First-principles data

* AlN [P63mc], Si on Al's site at the threading mixed (a+c) dislocation, Burgers vector 1/3⟨11-23⟩, line along [0001], glide plane (1-100), lowest core structure found, one defect per 10.0 Å of line: DFT-r2SCAN d<sub>NN</sub>(Si), bulk, q = +1 1.77 Å, Löwdin charge of Si in the bulk, charge state +1 1.47 e
* amorphous In-Ga oxide (In:Ga = 1:2), O atom (bonded to 2 In and 2 Ga; 3.72 Å from the defect) at interstitial H (charge -1; as H on metal; nearest metals In at 1.9 Å, In at 1.9 Å, Ga at 2.7 Å, Ga at 2.8 Å and Ga at 3.3 Å): LAK on r2SCAN geometries (remark: such values missed their lab check; a learned potential made the glass; usually not the lowest form at this charge; the sign means little, as η is near 1) ¹⁷O NMR quadrupolar coupling parameter C_Q -2.87 MHz
* amorphous oxide with a metal composition of In:Ga:Zn = 2:3:1, O atom (bonded to 2 In and 1 Ga; 3.78 Å from the defect) at interstitial H (charge -1; as a hydroxyl; nearest metals Ga at 2.5 Å, Ga at 2.7 Å, In at 2.8 Å, In at 3.0 Å and Ga at 3.2 Å): DFT-r2SCAN (remark: not checked against measurements; a learned potential made the glass; it may ionize in a larger cell; metals trap two of the electrons, and in HSE06 such forms are almost never as stable as charge +1; without the cell's charged background, about 0.2 eV higher per unit of positive charge; with the core hole its sign may differ) initial-state O 1s core-level binding energy shift relative to the O average in the defect-free film -0.07 eV, initial-state chemical shift of the O 1s XPS binding energy from the same atom's defect-free value -0.10 eV
* amorphous SiO<sub>2</sub> surface with an OH density of 4.1 nm⁻², bis(cyclopentadienyl)dimethylhafnium adsorbed on a full inhibitor layer of trimethoxy(propyl)silane (bound by Si(nPr)(OMe)3 + H* → SiC5H13O2* + CH4O; 2.8 per nm²), simulation cell cross-section 1.45 nm²: r2SCAN+rVV10 (remark: one patch of a glass that a learned potential made; the slab has a lower form) minimum interatomic distance between H of the adsorbed molecule and O of the inhibitor layer 2.19 Å, height of the precursor Hf atom above the topmost heavy atom of the undisturbed layer 2.6 Å, net Bader charge on the adsorbed molecule 0.00 e
* O vacancy near an interface of the HfO<sub>2</sub>/SiO<sub>2</sub>/Si(001) stack, 2.7 Å deep in amorphous HfO<sub>2</sub> from its first interface with SiO<sub>2</sub>, interface 2, site bonded to 3 Hf: TASK (remark: one site in one model; a lower structure may be missing; the same calculation in HSE06 missed its lab check) ε(+2/+1) − E<sub>VBM</sub>, Si 0.46 eV
* Pca2_1 Hf<sub>0.5</sub>Zr<sub>0.5</sub>O<sub>2</sub> (100) slab in vacuum (4 cation layers), polar c axis, alternating Hf and Zr planes, relaxed in-plane lattice parameters, as-cut areas used, clean surfaces labeled by the as-cut polarization: r2SCAN+rVV10 (remark: not checked against measurements; the film left that phase as it relaxed, and what it became depends on the search) cation Bader charge averaged over cation layer 1 (layer 1 at the positive polar face) 2.61 e, cation Bader charge averaged over cation layer 2 (layer 1 at the positive polar face) 2.65 e, cation Bader charge averaged over cation layer 3 (layer 1 at the positive polar face) 2.65 e, cation Bader charge averaged over cation layer 4 (layer 1 at the positive polar face) 2.61 e
* bare W(110), surface W atom (bonded to 10 W, and to O of the adsorbate; 0.1 Å above the adsorbate-free surface's top heavy atom) beside reacted AlMe2(OiPr) (split into C4H10AlO (on W) and CH3 (on W)), coverage 0.88 per nm²: r2SCAN ΔSCF on r2SCAN+rVV10 geometries (remark: its lab check passed, but had no case like this; other products may be lower) BE(W 4f7/2) relative to the Fermi edge with single-line experimental calibration 31.51 eV, W 4f7/2 CLS relative to the substrate component 0.12 eV, W 4f7/2 XPS shift due to initial-state effects, measured from the substrate's own peak 0.27 eV, relaxation contribution to the W 4f7/2 chemical shift with respect to the substrate peak -0.15 eV
* CH<sub>3</sub>CH(CH<sub>3</sub>)CH<sub>2</sub>CH(CH<sub>3</sub>)CH<sub>3</sub>(ads) → CH<sub>3</sub>CH(CH<sub>3</sub>)CH<sub>2</sub>C(CH<sub>3</sub>)CH<sub>3</sub>(ads) + H(ads) on the Ru(10-15) surface: rev-vdW-DF2 (remark: this method missed its lab check) barrier height from the adsorbed reactant to the transition state 0.58 eV, energy of the activated complex relative to the reactant in the gas phase -0.50 eV